Computed values

## Y6RuGa2 [P-62m], (10-10) surface, 13.4 Å film
PBEsol results
work function φ: 3.07 eV

## In<sub>2</sub>AuNiPd(11-20) surface [P3m1], 4.4 Å film
r²SCAN results
work function φ: 4.39 eV